DFT results

the gas-phase ion-pair formation e⁻ + C3H8 → C2H5⁺ + CH3⁻ + e⁻, parent molecule: propane
functional: r2SCAN-D4//ωB97X-D3(BJ)
remark: not checked against measurements
thermochemical threshold energy at 0 K: 11.79 eV

reaction CH$_{2}$CHCH(CH$_{2}$)O* + O* → CH$_{2}$CH(O)CHCH* + OH* on the Ir(111) surface
functional: harmonic transition-state theory on RPBE//rev-vdW-DF2
log10 of the forward rate constant in s⁻¹ (200 °C, per site at unit coverages): -0.6
log10 of the forward rate constant in s⁻¹ (300 °C, per site at unit coverages): 1.8
log10 of the forward rate constant in s⁻¹ (400 °C, per site at unit coverages): 3.5
log10 of the backward rate constant in s⁻¹ (300 °C, per site at unit coverages): 4.0

thermal ALD of Mo on Mo(110) from MoO2Cl2, then NH3, doses: 10 Pa for 2 s then 100 Pa for 10 s, with 5 s purges
functional: a mean-field microkinetic model on r2SCAN+rVV10//rev-vdW-DF2 (worse than guessing on published processes)
remark: this model missed its lab check; saturation is unsure, as dense layers rebuild the surface; no growth of Mo, with solid MoN favoured; that may be false, as this functional puts deposition too far uphill
net Mo growth per cycle (200 °C): 0.00 atoms/nm²
net Mo growth per cycle (300 °C): 0.00 atoms/nm²

polar orthorhombic (Pca21) Hf0.5Zr0.5O2 with Cd on 6.25% of the cation sites and compensating vacancies on 3.12% of the O sites, stress-free, one quasi-random Hf15Zr15Cd2O62 cell, uniform polarization reversal with oxygen crossing the cation planes, through Pbcm
functional: LDA
remark: the same calculation in r2SCAN+rVV10 missed its lab check; real films switch at far lower fields
intrinsic coercive field from the path's steepest slope (forward): 18.5 MV/cm
intrinsic coercive field from the path's steepest slope (backward): 18.6 MV/cm